formula & functional & remark & activation energy difference relative to bulk diffusion, along the easiest direction [eV] \\
\hline
Cu self-diffusion along the Σ27 (115)[1-10] symmetric tilt grain boundary in fcc Cu & DFT (PBEsol) & the same calculation in r2SCAN missed its lab check; may depend on the cell's width & -0.75 \\